First-principles data

When a vacancy of O at the head-to-tail 90° domain wall on (011) in polar orthorhombic (Pca21) HfO2 (a twin that exchanges b and c, by the operation (a,c,b), charge +2, defect at (0.25, 0.75, 0.75) of the non-polar parent's cell, 3-fold O site, one defect per 74 Å² of wall) is calculated with LDA on r²SCAN+rVV10 geometries (remark: not checked against measurements; the periodic cell distorts the wall's potential step; uncorrected for its images' field, which can attract the wall), the abs(ΔE) between the two domains is 0.000 eV. When the elementary step *SiCl + *H → *HCl + *Si on the Ni-terminated (100) surface of δ-phase Ni<sub>2</sub>Si (b < a < c setting) is calculated with harmonic transition-state theory on RPBE//rev-vdW-DF2, the log10(k<sub>f</sub>/s⁻¹) at 200 °C, per site at unit coverages is -3.7, the log10(k<sub>f</sub>/s⁻¹) at 300 °C, per site at unit coverages is -0.8 and the log10(k<sub>f</sub>/s⁻¹) at 400 °C, per site at unit coverages is 1.3. We ran r²SCAN on an O atom (bonded to 4 Zn; 3.34 Å from the defect) at an O vacancy (charge 0; the missing O was bonded to 1 Ga and 3 Zn; nearest metals Ga at 1.6 Å, Zn at 1.6 Å, Zn at 1.9 Å, Zn at 2.5 Å and Zn at 3.3 Å) in amorphous oxide with a metal composition of In:Ga:Zn = 1:3:6 (remark: not checked against measurements; a learned potential made the glass; with the core hole its sign may differ) and found that its initial-state O 1s core-level binding energy shift relative to the O average in the defect-free film is 0.33 eV and its defect-induced initial-state shift in the O 1s binding energy of the same atom is 0.16 eV. We ran r²SCAN+rVV10//rev-vdW-DF2 on the reaction SiCl2CH3* → CH3* + SiCl2* on Ir(111) (remark: not checked against measurements) and found that its surface reaction energy ΔE, each adsorbate in its own cell is -0.23 eV. When Cu incorporated on the Mg sublattice (CuMg) in B1 magnesium oxide (charge state -1) is calculated with r²SCAN + T-matrix (remark: not checked against measurements; the defect's scattering is probably a little low; a weak resonance can come from the cell's size), the frequency of resonant phonon scattering is 3.2 THz. We ran transition-state theory on HSE06-D3(BJ)//r²SCAN+rVV10 on the reaction HfCpCl3 → Hf(C5H5)Cl2* + Cl* (with one of the surface's OH pulled off it and onto the Hf, so that the unit has no bond to the surface; HfCpCl3 = trichloro(cyclopentadienyl)hafnium) on Cu<sub>2</sub>O(100) with 5.6 bridging OH/nm² (model of native copper oxide) (10 Pa gas pressure, 1.43 nm² cell) (remark: r2SCAN+rVV10 missed its lab check on sticking probabilities; a product has no bond to the surface, and might desorb; an approximate top, which may be no true saddle; includes a rearrangement of the surface; the product can fall back, so it assumes a further step that takes 1 s; with estimated vibrations) and found that its log10(r<sub>net</sub> / s⁻¹) per site at 150 °C, competing reactions neglected is 1.0, its log10(r<sub>net</sub> / s⁻¹) per site at 250 °C, competing reactions neglected is 0.7, its log10(r<sub>net</sub> / s⁻¹) per site at 350 °C, competing reactions neglected is -1.3 and its log10(r<sub>net</sub> / s⁻¹) per site at 450 °C, competing reactions neglected is -3.0. We ran transition-state theory with Eckart tunneling on ωB97M-V//ωB97X-D3(BJ) on the bimolecular gas-phase exchange InF<sub>3</sub> + Si<sub>2</sub>H<sub>6</sub> → InHF<sub>2</sub> + SiH<sub>3</sub>SiH<sub>2</sub>F (remark: not checked against measurements; overstated, as the saddle lies below the reactants) and found that its log10(k<sub>∞</sub>/cm³ molecule⁻¹ s⁻¹) at 100 °C is -12.5, its log10(k<sub>∞</sub>/cm³ molecule⁻¹ s⁻¹) at 200 °C is -12.8, its log10(k<sub>∞</sub>/cm³ molecule⁻¹ s⁻¹) at 300 °C is -12.9 and its log10(k<sub>∞</sub>/cm³ molecule⁻¹ s⁻¹) at 400 °C is -13.1. We ran r²SCAN+rVV10 on the etch step (*Si)3SiBr + Br(g) → (*Si)2SiBr2 + *Si• (Br• breaking the Si-Si back bond) on H-terminated Si(111) with one H per top-layer Si atom (surface area of 1.15 nm² per cell) (remark: this method missed its lab check on barriers; a barrierless path may exist; its electronic state is in doubt; semilocal DFT tends to lower or remove radicals' barriers; the etchant has already bound at the start; the saddle may be that of another motion) and found that its E<sub>TS</sub> − E<sub>IS</sub> is 0.57 eV and its overall barrier height, max(E<sub>j</sub> − E<sub>i</sub>) for state j after state i is 0.57 eV. We ran ωB97M-V//r²SCAN+rVV10 on GeH<sub>4</sub> on Si-CH<sub>3</sub>-terminated α-cristobalite SiO<sub>2</sub>(101) (4.9 Si-CH<sub>3</sub> per nm²) (undissociated, 0.61 molecules/nm²) (remark: not checked against measurements) and found that its adsorption energy (negative if bound) is -0.21 eV. When an O atom (bonded to 1 In and 2 Ga; 2.70 Å from the defect) at interstitial H (charge -1; as H on metal; nearest metals Ga at 1.7 Å, Ga at 1.8 Å, Ga at 2.3 Å, Ga at 2.8 Å and In at 3.3 Å) in In-Ga-O in the amorphous phase (In:Ga at. ratio 1:5) is calculated with LAK on r²SCAN geometries (remark: such values missed their lab check; a learned potential made the glass; usually not the lowest form at this charge), the ¹⁷O quadrupole coupling constant (C_Q) is 4.83 MHz. We ran LDA on Al/V co-substituted anatase TiO<sub>2</sub> with 1 Al and 1 V on the Ti sublattice per 16 f.u. (space group P1, lowest-energy configuration sampled, fully relaxed at zero pressure, a ≤ b in the parent anatase frame, single domain, strain held fixed, 0 K) (remark: the same calculation in r2SCAN+rVV10 missed its lab check; the cell is polar, so this may be a frozen ferroelectric's response) and found that its orientationally averaged static dielectric constant is 42.3, its total (electronic + ionic) dielectric constant along a is 51.6, its static relative permittivity along the b axis is 46.1 and its zero-frequency relative permittivity for E ∥ c is 29.2. When Si-doped SrHfO<sub>3</sub> perovskite (1 Si replacing Hf per 8 f.u.) (R-3 phase, no external stress, a ≤ b ≤ c in pseudocubic notation) is calculated with PBEsol on r²SCAN+rVV10 geometries (remark: this method missed its lab check), the a-axis high-frequency permittivity ε<sub>∞</sub> is 4.42, the electronic dielectric constant ε<sub>∞</sub> along b is 4.42 and the high-frequency dielectric constant along c is 4.42. When the reactant-complex minimum on the gas-phase potential energy surface for HfCl<sub>4</sub> + Si(CH<sub>3</sub>)(OSiH<sub>3</sub>)<sub>3</sub> → Hf(CH<sub>3</sub>)Cl<sub>3</sub> + SiCl(OSiH<sub>3</sub>)<sub>3</sub> (singlet; second reactant: a molecular model of a methyl; surface modeled: a low-k organosilicate) is calculated with ωB97X-D3(BJ), the r_Si–Cl (bond formed during the reaction) is 3.41 Å and the Mayer bond order (MBO) of the Si–Cl bond created during the reaction is 0.04. We ran LDA + Kubo-Greenwood on PBEsol geometries on randomly placed Sc vacancies in Al3Sc (Pm-3m) (5.8 per 100 lattice sites, or 23% of the Sc sites, atoms at rest, averaged over directions) (remark: not checked against measurements) and found that its ρ<sub>0</sub> is 60.0 μΩ cm and its residual resistivity per unit defect concentration is 10 μΩ cm per % of sites. We ran r²SCAN+rVV10 on (111)-oriented bixbyite-phase In<sub>2</sub>O<sub>3</sub> with HCl adsorbed on its previously bare surface at an areal density of 10.1 nm⁻² (surface area of 1.78 nm² per cell) (remark: a rebuilt layer, which a real surface needn't reach; from a provisional projection) and found that its average ICOHP of uncleaved indium–oxygen back bonds before the surface is modified (raised surface In with 5 added Cl attached) is -4.77 eV and its average ICOHP(In–O) after modification over the back bonds that remain intact for a lifted surface In bound to 5 added Cl is -2.47 eV. When the gas-phase dissociative ionization e⁻ + MoO(Me-amd) → MoO⁺ + Me-amd + 2 e⁻ (Me-amd: N,N'-dimethylacetamidinato) is calculated with r²SCAN-D4//ωB97X-D3(BJ) (remark: not checked against measurements; a ground state's spin is unsure), the minimum energy thermochemically required for the reaction at 0 K is 12.06 eV.